compound & space group & theory & spin splitting of the valence band [meV] & linear-in-k valence-band spin-splitting parameter [eV Å] & energy separation of the spin-split conduction bands [meV] & conduction-band spin-splitting constant α [eV Å] \\
\hline
Li$_{3}$CaP$_{2}$ & Immm, orthorhombic & r²SCAN with spin–orbit coupling & 0.00 & 0.00 & 0.00 & 0.00 \\
FrRb$_{2}$Ag$_{3}$P$_{2}$ & R$\bar{3}$m, rhombohedral & r²SCAN with spin–orbit coupling & 0.00 & 0.00 & 0.00 & 0.00 \\